{"formula": "hexagonal La2O3", "sg": "P-3m1", "case": "Ni on La's site", "xc": "r2SCAN meta-GGA", "m_loc(Ni), q = 0, PAW-sphere projection [μB]": 0.81, "m_loc(Ni), q = -1, PAW-sphere projection [μB]": 1.65, "m_loc(Ni), q = -2, PAW-sphere projection [μB]": 0.93}
{"formula": "gaseous Mo(NH2)4", "case": "name: tetraamidomolybdenum", "xc": "binary-encounter-Bethe (BEB) theory on Hartree-Fock orbitals with an ωB97M-V threshold", "remark": "not checked against measurements; Hartree-Fock's electronic state may differ from DFT's", "maximum total EI cross section [Å²]": 16.6, "position of the maximum in the electron ionisation cross-section [eV]": 75}
{"formula": "gaseous TiCl2(NMe2)2", "case": "name: dichlorobis(dimethylamido)titanium", "xc": "binary-encounter-Bethe (BEB) theory on Hartree-Fock orbitals with an ωB97M-V threshold", "remark": "not checked against measurements; Hartree-Fock's electronic state may differ from DFT's", "total ionization cross section at an incident electron energy of 70 eV [Å²]": 24.0, "total ionization cross section at an incident electron energy of 100 eV [Å²]": 23.5, "total ionization cross section at an incident electron energy of 200 eV [Å²]": 18.8, "total ionization cross section at an incident electron energy of 500 eV [Å²]": 11.1, "total ionization cross section at an incident electron energy of 1000 eV [Å²]": 6.72}
{"formula": "quartz (silicon dioxide)", "sg": "P3221, no. 154", "case": "substitutional P on the O site, M_tot = 1 μ_B at q = +2, M_tot = 2 μ_B at q = +1, metastable state at q = +2", "xc": "DD-r²SCAN", "remark": "it has rearranged away from the named sites; the spin is unsure", "(+/2+) charge transition level above the VBM [eV]": 3.10, "(+/2+) charge transition level below the CBM [eV]": 7.48}
{"formula": "amorphous In-Ga-Zn-O (In:Ga:Zn = 4:1:1)", "case": "O atom (neighbours Ga at 1.90 Å (which has 6 O), Zn at 1.96 Å (5 O), In at 2.02 Å (5 O); 3.18 Å from the defect) at an O vacancy (charge +2; the missing O was bonded to 3 In and 1 Zn; nearest metals In at 2.4 Å, In at 2.6 Å, Zn at 2.6 Å, In at 2.7 Å and In at 3.3 Å), convolved with a 1 eV broadening function, energies calibrated on the observed peak of ZnO", "xc": "r²SCAN with a full core hole", "remark": "such values missed their lab check; a learned potential made the glass", "X-ray absorption onset E_onset at the O K edge (0.25 Mb criterion) [eV]": 531.06, "center of mass of the O K-edge XAS spectrum between 528 and 548 eV [eV]": 538.95, "O K-edge XAS peak position (1st of 3 peaks) [eV]": 531.7, "photon energy of O K-edge absorption peak 2 of 3 [eV]": 534.6, "O K-edge absorption peak energy (3rd of 3 peaks) [eV]": 539.1}
{"formula": "perovskite-type BaTiO3 in which zirconium replaces 4 of the titanium atoms in 8 formula units", "case": "monoclinic Cc, single special quasirandom structure at zero stress, pseudocubic axes a ≤ b ≤ c", "xc": "GGA-PBEsol", "remark": "not checked against measurements", "lattice parameter a [angstrom]": 4.090, "cell parameter along the b axis [angstrom]": 4.095, "c [angstrom]": 4.095, "V/Z [Å³]": 68.57, "⟨B–X–B⟩ angle (B = octahedral cation, X = bridging anion) [°]": 174.9, "largest departure of a unit-cell angle from 90° [°]": 0.1}
{"formula": "reaction MoCl(CO)2(g) → MoCl(CO)(g) + CO(g)", "xc": "PBE0-D3(BJ)//ωB97X-D3(BJ)", "remark": "not checked against measurements; a ground state's spin is unsure", "BDE(0 K) [eV]": 1.43}
{"formula": "cubic silicon", "sg": "Fd-3m, no. 227", "case": "uniaxial tension along [100] superimposed on a constant hydrostatic pressure of 4 GPa, other stress components relaxed, stress and strain relative to the hydrostatic state", "xc": "r2SCAN meta-GGA", "transverse strain ε_[010] under an applied tensile strain of 30% [%]": -8.7}
{"formula": "adsorbed SiC on Si-terminated NiSi2(111)", "xc": "optB88-vdW//rev-vdW-DF2", "remark": "the same calculation in rev-vdW-DF2 missed its lab check", "formation energy relative to CH4(g), SiH4(g) and H2(g) [eV]": 2.87}
{"formula": "clean β-Si3N4(0001) slab", "case": "C atom (in C3H8N; bonded to 2 H, N and C) of the adsorbed product of the step Hf(NEtMe)4 → Hf(NEtMe)3* + NEtMe*, coverage = 0.67/nm2", "xc": "HSE06 ΔSCF on r²SCAN+rVV10 geometries", "remark": "not checked against measurements; the surface is metastable, as it has a lower form; the product may have lower forms", "XPS chemical shift of C 1s vs. C bonded to 2 H, N and C in Hf(NEtMe)4(g) [eV]": 0.00}
{"formula": "P6₃mc phase of GaN with 2.08% of its gallium atoms replaced by tin (9.2×10²⁰ cm⁻³)", "case": "periodic neutral impurities, r2SCAN lattice of the undoped host, spin-orbit coupling neglected", "xc": "TASK on r²SCAN geometries", "remark": "the same calculation in HSE06 missed its lab check", "c-axis electron conductivity mass of the pristine host under equivalent rigid-band n-type doping [m_0]": 0.374, "Drude effective mass transverse to the c axis of the dopant-free host with the same number of electrons in rigid bands [m_0]": 0.425}
{"formula": "gaseous GeCl3(OSiH3)", "case": "name: trichloro(siloxy)germane", "xc": "ωB97M-V without VV10//ωB97X-D3(BJ)", "remark": "not checked against measurements", "orientationally averaged static electronic polarizability [Å³]": 14.5}
{"formula": "Ti substituting for Al at the Σ5 (310)[001] symmetric tilt grain boundary in RuAl with the CsCl structure", "case": "substitutional at an Al site 2.6 Å from the GB plane, one solute per 0.84 nm²", "xc": "r2SCAN meta-GGA", "remark": "not checked against measurements", "impurity segregation energy with respect to a substitutional lattice site in bulk RuAl (negative if bound) [eV]": 0.19}
{"formula": "polar orthorhombic (Pca21) ZrO2 with Gd on 6.25% of the cation sites, Si on 3.12% of the cation sites and compensating vacancies on 1.56% of the O sites", "case": "stress-free, one quasi-random Zr29Gd2SiO63 cell, single domain, axis 1 the long one and 3 along the polarization as counted from fluorite", "xc": "r²SCAN+rVV10", "remark": "not checked against measurements", "elastic stiffness constant C11 [GPa]": 329, "elastic stiffness constant C22 [GPa]": 371, "elastic stiffness constant C33 [GPa]": 370, "elastic stiffness constant C23 [GPa]": 128, "elastic stiffness constant C13 [GPa]": 116, "elastic stiffness constant C12 [GPa]": 136}
{"formula": "amorphous In-Ga-Zn-O (In:Ga:Zn = 4:2:3)", "case": "In atom (bonded to 6 O at 2.04 to 2.30 Å), defect-free quenched configuration #6", "xc": "r²SCAN with semicore states", "remark": "such values missed their lab check, which had only other elements; a learned potential made the glass; the sign means little, as η is near 1", "QCC C_Q for In-115 [MHz]": 258}
{"formula": "α-aluminum oxide", "case": "substitutional Zr on the Al site, charge -1, spin 1, about C3 symmetry, nucleus: O with 4 Al at 1.84 to 2.00 Å, 3.2 Å from the atom with the most spin, mean of 3 alike", "xc": "HSE06 hybrid DFT", "smallest-magnitude principal value of the ¹⁷O hyperfine tensor [MHz]": -5.20, "¹⁷O HFC principal value A_ii (second largest in magnitude) [MHz]": -5.35, "principal component of A(¹⁷O) with the largest absolute value [MHz]": -7.55, "core-polarization contribution to the ¹⁷O isotropic hyperfine coupling constant [MHz]": 0.32}
{"formula": "otherwise clean AlN(11-20)", "case": "reaction H* + H* → H2(g) (recombinative desorption) at two bonded surface atoms (Al-H and N-H), 1.07 nm² cell", "xc": "r²SCAN+rVV10", "TS distance between the two H atoms that become bonded [angstrom]": 1.03, "TS bond length of the Al–H bond that is cleaved [angstrom]": 1.77, "TS bond length of the N–H bond that is cleaved [angstrom]": 1.40, "lower bound on the imaginary frequency of the transition state [cm⁻¹]": 1299}
{"formula": "tetragonal pentaniobium trisilicide", "sg": "I4/mcm, no. 140", "case": "geometry optimized at the r²SCAN level", "xc": "PBEsol + Boltzmann transport with a constant mean free path", "remark": "not checked against measurements", "transverse orbital magnetoresistance Δρ/ρ at Bλ = 100 T nm (averaged over three axes) [%]": 3.8, "transverse orbital magnetoresistance Δρ/ρ at Bλ = 1000 T nm (averaged over three axes) [%]": 71, "longitudinal orbital magnetoresistance Δρ/ρ at Bℓ = 100 T nm, averaged over three axes [%]": 2.0, "longitudinal orbital magnetoresistance Δρ/ρ at Bℓ = 1000 T nm, averaged over three axes [%]": 28}
{"formula": "CH2CH2OH* → CH2CHOH* + H* on Co(0001)", "xc": "harmonic transition-state theory on RPBE//rev-vdW-DF2", "log10 k_fwd (s⁻¹) at 200 °C": 8.1, "log10 k_fwd (s⁻¹) at 300 °C": 8.9, "log10 k_fwd (s⁻¹) at 400 °C": 9.5, "log10 of the reverse rate constant in s⁻¹ at 300 °C, per site at unit coverages": 6.6}
{"formula": "gaseous Mo(C4H6)(CO)3", "case": "name: (butadiene)tricarbonylmolybdenum", "xc": "binary-encounter-Bethe (BEB) theory on Hartree-Fock orbitals with an ωB97M-V threshold", "remark": "not checked against measurements; Hartree-Fock's electronic state may differ from DFT's", "maximum total EI cross section [Å²]": 22.7, "position of the maximum in the electron ionisation cross-section [eV]": 80}
{"formula": "hexagonal Sn1 Y1 Zn1", "sg": "P63/mmc, no. 194", "case": "geometry optimized at the r²SCAN level", "xc": "PBEsol + Boltzmann transport with a constant mean free path", "remark": "the same calculation in r2SCAN missed its lab check", "low-field Hall coefficient R_0 for H ∥ a at T = 295 K [×10⁻¹⁰ m³/C]": -20.3, "ordinary weak-field Hall coefficient at 295 K with the field along the c axis (negative for electron-like carriers) [×10⁻¹⁰ m³/C]": 1.84, "directionally averaged low-field Hall coefficient R_0 at T = 295 K [×10⁻¹⁰ m³/C]": -12.9}
{"formula": "substitutional Si on the Al site at the Σ5(310)[001] symmetric tilt grain boundary of CsCl-type NiAl", "case": "3.86 solute atoms/nm²", "xc": "LAK + Landauer transport", "remark": "the same calculation in r2SCAN missed its lab check on pure metals' clean boundaries; may not be converged", "segregation-induced change in GB specific resistance [fΩ m²]": 0.229, "resistance-area product [fΩ m²]": 0.824, "electron reflection coefficient R (mean) [%]": 45.1, "areal Landauer conductance [×10¹⁵ S/m²]": 0.5477}
{"formula": "gaseous MnCl(CO)4", "case": "name: tetracarbonylchloromanganese", "xc": "binary-encounter-Bethe (BEB) theory on Hartree-Fock orbitals with an ωB97M-V threshold", "remark": "not checked against measurements; its ionization threshold is unsure; Hartree-Fock's electronic state may differ from DFT's", "Maxwellian electron-impact ionization rate coefficient at T_e = 2 eV [m³/s]": 2.9e-16, "Maxwellian electron-impact ionization rate coefficient at T_e = 3 eV [m³/s]": 2.2e-15, "Maxwellian electron-impact ionization rate coefficient at T_e = 5 eV [m³/s]": 1.5e-14, "Maxwellian electron-impact ionization rate coefficient at T_e = 10 eV [m³/s]": 8.6e-14}
{"formula": "the reaction cyclo[CH(SiI3)CHCHCHCH]* → cyclo[CH(SiI2)CHCHCHCH]* + I* on Si-terminated Mo3Si(110)", "xc": "optB88-vdW//rev-vdW-DF2", "remark": "not checked against measurements", "reaction energy relative to isolated adsorbed species, without coadsorbate interactions [eV]": -0.89}
{"formula": "reaction Cu(CF3C(O)CC(CF3)O)(vtms)* → Cu(vtms)* + CF3C(O)CC(CF3)O* on Al-terminated θ-CuAl2(001)", "case": "vtms: vinyltrimethylsilane, SiC5H12", "xc": "r²SCAN+rVV10//rev-vdW-DF2", "remark": "this method puts whole depositions too far uphill", "reaction energy relative to isolated adsorbed species, without coadsorbate interactions [eV]": -0.51}
{"formula": "substrate-free ZrO2 film 5 cation layers thick, cut parallel to the (-111) plane of the monoclinic P21/c crystal", "case": "5 H2O adsorbed on each surface per 44 Å² cell", "xc": "r²SCAN+rVV10", "remark": "this method missed its lab check", "γ_surf (mean of both faces, relative to the crystal and free H2O at 0 K) [J/m^2]": -0.70, "adsorption energy per H2O relative to the bare film (negative if favorable) [eV]": -1.141}
{"formula": "gaseous Si(OtBu)3⁻", "case": "singlet, anion of: tris(tert-butoxo)silicon", "xc": "ωB97X-D3(BJ)", "zero point energy (ZPE) [eV]": 10.319}
{"formula": "N on O's site in amorphous InGaZnO4", "case": "at an O site originally bonded to Zn at 1.91 Å, In at 2.16 Å, In at 2.16 Å, In at 2.29 Å", "xc": "HSE06 hybrid DFT", "remark": "a learned potential made the glass; not checked against measurements, and a related check on crystals missed; a single hole may be bound too weakly; one site in one model", "correlation energy U [eV]": 0.33}
{"formula": "(-101) twin domain boundary in β-Ga2O3", "xc": "GGA-PBEsol", "remark": "from thin grains and few k-points, so it can be tenths of an eV off; the two grains' band edges are offset, which narrows the gap", "theoretical band gap [eV]": 1.70}
{"formula": "monoclinic (P21/c) Hf0.5Zr0.5O2 with Mg on 3.12% of the cation sites, compensating vacancies on 1.56% of the O sites and uncompensated vacancies on 3.12% of the O sites", "case": "stress-free, one quasi-random Zr16Hf15MgO61 cell", "xc": "GGA-PBEsol", "remark": "not checked against measurements", "theoretical electronic band gap (counting any defect levels) [eV]": 0.66}
{"formula": "the gas-phase reaction Zn(NEtMe)2 + H2S → Zn(NEtMe)(SH) + HNEtMe", "xc": "CCSD(T)//PBE0-D3(BJ)", "remark": "not checked against measurements; the reactants first form a complex; the barrier from the reactants' complex may be much higher", "ΔH‡ (298 K), one step, relative to separated reactants [kJ/mol]": -14.0}
{"formula": "bare (110) face of tungsten", "case": "MoCl5 adsorbed on a full inhibitor layer of butylamine (bound by BuNH2 → C4H10N* + ½ H2; 6.1 per nm²), surface cell area 1.48 nm²", "xc": "transition-state theory on r²SCAN+rVV10", "remark": "not checked against measurements; each molecule is taken to wait as the bound ion; the adsorbed precursor is ionized, so this holds only at about one per cell; with estimated vibrations", "activation energy of non-dissociative desorption at 400 °C (Arrhenius) [eV]": 1.46, "log₁₀ of the Arrhenius prefactor for desorption of the intact molecule, in s⁻¹, at 400 °C": 16.8, "log10 of the first-order rate constant for molecular desorption in s⁻¹ at 250 °C": 2.7, "log10 of the first-order rate constant for molecular desorption in s⁻¹ at 400 °C": 5.9, "log10 of the first-order rate constant for molecular desorption in s⁻¹ at 550 °C": 7.9}